First-principles data

| crystal | symmetry | case | theory | remark | energy of substitution [eV] |
|---|---|---|---|---|---|
| Al$_{4}$S$_{2}$SeTe | P3m1 | Zn$_{Al}$ (site 3 of 4), 1/16 substitution | PBE+D3(BJ) | - | 0.30 |
| MoS$_{4}$V | P$\bar{6}$m2 | W$_{Mo}$, 1/4 substitution | vdW-DF | doubtful: it includes the strain energy of another functional's geometry | 0.22 |
| CGe$_{2}$Si$_{3}$ | I$\bar{4}$m2 | N$_{C}$, 1/5 substitution | GGA-PBEsol | doubtful: it includes the strain energy of another functional's geometry | -2.38 |
| GeSi$_{2}$ | Cm | As$_{Ge}$ (site 4 of 4), 1/12 substitution | PET-OMat-S (machine-learned potential) | - | 0.23 |
| SSe$_{7}$W$_{4}$ | P3m1 | vanadium-on-W substitution (site 1 of 4), 1/12 substitution | MACE-MPA-0+D3(BJ) (machine-learned potential) | - | -0.27 |
| N$_{5}$Sc$_{3}$Y$_{2}$ | Immm | C$_{N}$ (next to 4 Sc and 2 Y), 1/15 substitution | r²SCAN | - | 4.26 |
| α-Si3N4 | P31c | Ce substituting for Si (site 2 of 2), 1 in 12 | GGA-PBE | doubtful | 2.32 |
| wurtzite SeZn | - | Sb$_{Se}$, doped at 1 in 18, biaxially strained by +2% in the (0001) plane | PET-OMat-S (machine-learned potential) | - | 2.08 |
| AlGaN$_{2}$ | C222 | Pb$_{Al}$, -0.5% biaxial strain in the (110) plane (cubic {100}), 1 in 8 substituted | GGA-PBE | - | 6.34 |
| S$_{2}$SeZn$_{3}$ | P2$_{1}$ | As$_{S}$ (site 1 of 2), 1/8 substitution | GGA-PBEsol | - | 2.26 |
| S$_{8}$SnTi$_{3}$ | - | Nb$_{Ti}$ in a sheet, 1/9 substitution | PET-OMat-S (machine-learned potential) | - | 0.82 |
| As$_{2}$GaK$_{2}$Na | C2/c | Ti$_{Ga}$, 1/4 substitution | MACE-MPA-0+D3(BJ) (machine-learned potential) | - | -0.63 |